Computed values

[r²SCAN] a-InGaZnO4 (cooling rate 3 K/ps), O atom (bonded to 1 Ga and 3 Zn; 2.51 Å from the defect) at interstitial H (charge -1; as H on metal; nearest metals Zn at 1.6 Å, Zn at 1.9 Å, In at 2.5 Å, Zn at 2.7 Å and In at 2.8 Å) (remark: such values missed their lab check; a learned potential made the glass; usually not the lowest form at this charge; includes a lasting rearrangement of the glass): ¹⁷O quadrupole coupling C_Q (eQV_zz/h) = 2.01 MHz, η (EFG) = 0.28